Simulation summary

| crystal | symmetry | system | theory | remark | work function [eV] |
|---|---|---|---|---|---|
| InCuSc | P-62m | (10-10)-oriented surface, 19.0 Å slab | vdW-DF2 | - | 4.03 |
| FeCo5Ni12 | Cmmm | (100) surface, 10.4 Å film | hybrid DFT (HSE06) | - | 4.37 |
| NiBaSi | - | thin (001)-oriented layer, ca. 8 Å thick, in the ordered crystal's own setting, outermost Si sites occupied by Ge | DFT-PBEsol | - | 4.05 |
| Zn2Rh2Y | P4/mbm | (100)-oriented surface, 18.0 Å slab | hybrid DFT (HSE06) | - | 4.26 |
| Pt3Co | P4/mmm | (110)-oriented surface, 7.7 Å slab | DFT (LDA) | - | 5.61 |
| TaSn2TiS8 | P2/m | 2D sheet, N = 3 layers | HSEsol | doubtful | 5.80 |
| CrAs2 | Cmc21 | (010)-oriented surface, 5.7 Å slab | rSCAN | doubtful: the cells may be in different spin or electronic states, so their differences needn't come from the stated change | 5.12 |
| AgPt | P4/nmm | (110)-oriented surface, 3.9 Å slab | DFT-PBEsol | - | 5.26 |
| PtTi2ScN | I4/mcm | (100)-oriented surface, 5.7 Å slab | HISS | - | 3.01 |
| MoVP2 | P-3m1 | (10-10)-oriented surface, 10.9 Å slab | vdW-DF3-opt1 | - | 4.99 |
| Rh2ScSi | I4/mmm | (100)-oriented surface, 6.2 Å slab | DFT (r2SCAN) | - | 4.10 |
| IrB2 | Pmmn | (100)-oriented surface, 7.8 Å slab | rVV10 | - | 5.32 |
| CoPtGe | P3m1 | (11-20)-oriented surface, 8.1 Å slab | DFT-PBEsol | - | 4.96 |
| Sn4NiPd | P4/mmm | (101)-oriented surface, 11.0 Å slab | DFT-PBEsol | - | 4.27 |
| Cu7Ag | - | thin (100)-oriented layer, ~7 Å thick | DFT (r2SCAN) | - | 4.47 |
| Co2CaB2N | I4/mmm | (100)-oriented surface, 5.1 Å slab | r2SCAN+rVV10 | - | 3.96 |
| Hf2CN | P4/nmm | (110)-oriented surface, 6.8 Å slab | mBEEF | - | 2.90 |
| ZnAuNi2 | Pmmn | (100)-oriented surface, 4.2 Å slab | hybrid DFT (HSE06) | - | 4.89 |
| RhIr3 | - | thin (111)-oriented layer, ~9 Å thick | DFT (LDA) | - | 5.76 |
| Ni5Rh4 | - | thin (100)-oriented layer, film thickness ~8 Å, {110}-oriented with respect to the parent cubic axes, Fe in place of the outermost Ni | DFT (r2SCAN) | doubtful | 4.22 |
| Co4FeMn5 | P4/mmm | (110)-oriented surface, 7.9 Å slab | DFT (r2SCAN) | - | 4.34 |
| Co5Ta4 | - | thin (100)-oriented layer, film thickness ~12 Å, {110}-oriented with respect to the parent cubic axes, Ni in place of the outermost Co | rev-vdW-DF2 | - | 4.46 |
| CuUSb2 | P4/nmm | (100)-oriented surface, 4.3 Å slab | optB86b-vdW+SOC | doubtful | 4.62 |
| MnGeTe3 | R-3 | sheet, 2 layers | rVV10 | doubtful: this method may have relaxed the cell to another structure than the given one | 4.63 |
| PtRh2Mn3 | P-3m1 | (10-10)-oriented surface, 7.4 Å slab | hybrid DFT (HSE06) | - | 4.20 |
| ScLa4 | - | thin (110)-oriented layer, ~8 Å thick ({100} of the parent cubic lattice) | DFT (r2SCAN) | - | 2.89 |
| InTi5 | Amm2 | (010)-oriented surface, 4.4 Å slab | hybrid DFT (HSE06) | - | 3.38 |
| GeSbTe3 | - | 2D sheet | HISS | doubtful | 5.16 |
| Al2IrRu3Ta2 | P4mm | (110)-oriented surface, 6.5 Å slab | DFT (r2SCAN) | - | 4.74 |
| Ru2BaAs2 | - | thin (101)-oriented layer, ca. 8 Å thick, in the ordered crystal's own setting, outermost As sites occupied by Sb | DFT (LDA) | - | 4.60 |
| Ru5Hf4Y | P4/mmm | (110)-oriented surface, 6.9 Å slab | DFT-PBEsol | - | 4.36 |
| AlZn2Y2 | P4/mbm | (100)-oriented surface, 10.4 Å slab | DFT-PBEsol | - | 3.08 |